formula; case; method; remark; result
amorphous Ga-Zn oxide (Ga:Zn = 2:1); "O atom (bonded to 2 Ga and 1 Zn; 2.71 Å from the defect) at an O vacancy (charge 0; the missing O was bonded to 3 Ga; nearest metals Ga at 1.3 Å, Ga at 1.8 Å, Ga at 2.9 Å, Zn at 3.4 Å and Ga at 3.5 Å)"; r2SCAN; "such values missed their lab check; a learned potential made the glass; includes a lasting rearrangement of the glass; the sign means little, as η is near 1"; "nuclear quadrupole coupling constant C_Q of ¹⁷O 4.08 MHz; electric-field-gradient (EFG) asymmetry η 0.94"
amorphous Ga-Zn oxide (Ga:Zn = 5:1); O atom (bonded to 3 Ga at 1.83 to 1.89 Å) (the lower in coupling of 2 such), defect-free, quenched sample 8; r2SCAN with semicore states; "such values missed their lab check; a learned potential made the glass"; nuclear quadrupole coupling constant C_Q of ¹⁷O 6.14 MHz
non-crystalline In-Ga oxide of metal composition In:Ga = 1:5; O atom (bonded to 1 In and 2 Ga at 1.83 to 2.25 Å), defect-free, quenched sample 6; r2SCAN with semicore states; "such values missed their lab check; a learned potential made the glass"; nuclear quadrupole coupling constant C_Q of ¹⁷O -5.03 MHz
non-crystalline In-Zn oxide of metal composition In:Zn = 2:1; O atom (bonded to 3 In and 1 Zn at 1.95 to 2.26 Å), defect-free, quenched sample 5; r2SCAN with semicore states; "such values missed their lab check; a learned potential made the glass"; nuclear quadrupole coupling constant C_Q of ¹⁷O -2.13 MHz
non-crystalline Ga-Zn oxide of metal composition Ga:Zn = 1:5; "O atom (neighbours Zn at 1.84 Å (which has 4 O), Zn at 1.88 Å (4 O), Zn at 1.89 Å (4 O); 3.46 Å from the defect) at an O vacancy holding one H (charge -1; as H on metal; the missing O was bonded to 4 Zn; nearest metals Zn at 1.6 Å, Zn at 1.8 Å, Zn at 2.1 Å, Zn at 2.3 Å and Zn at 3.1 Å)"; r2SCAN; "such values missed their lab check; a learned potential made the glass; it may ionize in a larger cell; metals trap two of the electrons, and in HSE06 such forms are almost never as stable as charge +1"; "nuclear quadrupole coupling constant C_Q of ¹⁷O 4.58 MHz; electric-field-gradient (EFG) asymmetry η 0.18"
amorphous multicomponent oxide with In, Ga and Zn cations in a mole ratio of 3:1:1; "O atom (bonded to 3 In; 3.61 Å from the defect) at interstitial H (charge +1; as a hydroxyl; nearest metals In at 2.6 Å, Ga at 2.7 Å, In at 2.7 Å, In at 2.9 Å and In at 3.0 Å)"; HSE06 on r2SCAN geometries; "such values missed their lab check; a learned potential made the glass"; nuclear quadrupole coupling constant C_Q of ¹⁷O 5.77 MHz
amorphous multicomponent oxide with In, Ga and Zn cations in a mole ratio of 2:3:1; "O atom (neighbours Ga at 1.84 Å (which has 4 O), Ga at 1.86 Å (4 O), Ga at 2.00 Å (4 O); 3.69 Å from the defect) at interstitial H (charge -1; as H on metal; nearest metals Ga at 1.7 Å, Zn at 1.8 Å, Ga at 2.7 Å, Ga at 3.1 Å and In at 3.2 Å)"; LAK on r2SCAN geometries; "such values missed their lab check; a learned potential made the glass; usually not the lowest form at this charge"; "nuclear quadrupole coupling constant C_Q of ¹⁷O 4.58 MHz; electric-field-gradient (EFG) asymmetry η 0.71"
non-crystalline In-Ga oxide of metal composition In:Ga = 1:1; "O atom (bonded to 2 In and 1 Ga; 2.66 Å from the defect) at an O vacancy (charge 0; the missing O was bonded to 1 In and 2 Ga; nearest metals Ga at 1.5 Å, Ga at 1.7 Å, In at 2.3 Å, In at 3.5 Å and In at 3.6 Å)"; LAK on r2SCAN geometries; "such values missed their lab check; a learned potential made the glass"; nuclear quadrupole coupling constant C_Q of ¹⁷O 5.52 MHz
amorphous In-Ga-Zn oxide (In:Ga:Zn = 1:4:1); O atom (bonded to 2 Ga and 1 Zn at 1.78 to 2.22 Å), defect-free, quenched sample 5; LAK on r2SCAN geometries; "such values missed their lab check; a learned potential made the glass"; nuclear quadrupole coupling constant C_Q of ¹⁷O 4.87 MHz
amorphous In-Ga oxide (In:Ga = 3:1); "O atom (bonded to 3 In and 1 Ga; 3.10 Å from the defect) at interstitial H (charge +1; as a hydroxyl; nearest metals In at 2.4 Å, In at 2.6 Å, In at 2.6 Å, In at 2.8 Å and In at 2.9 Å)"; LAK on r2SCAN geometries; "such values missed their lab check; a learned potential made the glass"; nuclear quadrupole coupling constant C_Q of ¹⁷O 1.58 MHz
amorphous In-Ga-Zn oxide (In:Ga:Zn = 10:1:1); "O atom (bonded to 3 In; 2.70 Å from the defect) (the higher in coupling of 2 such) at an O vacancy with one H 2.1 Å away (charge -1; as H on metal; the missing O was bonded to 3 In and 1 Zn; the metals nearest to the vacant site are In at 1.6 Å, In at 1.8 Å, Zn at 2.4 Å, In at 2.8 Å and In at 3.5 Å)"; HSE06 on r2SCAN geometries; "such values missed their lab check; a learned potential made the glass; it may ionize in a larger cell; metals trap two of the electrons, and in HSE06 such forms are almost never as stable as charge +1"; nuclear quadrupole coupling constant C_Q of ¹⁷O 6.13 MHz
non-crystalline In-Ga oxide of metal composition In:Ga = 1:2; "O atom (bonded to 2 In and 1 Ga; 3.38 Å from the defect) at an O vacancy (charge +2; the missing O was bonded to 2 In and 2 Ga; nearest metals In at 2.0 Å, Ga at 2.3 Å, Ga at 2.4 Å, In at 2.5 Å and In at 3.5 Å)"; HSE06 on r2SCAN geometries; "such values missed their lab check; a learned potential made the glass; the sign means little, as η is near 1"; nuclear quadrupole coupling constant C_Q of ¹⁷O -2.97 MHz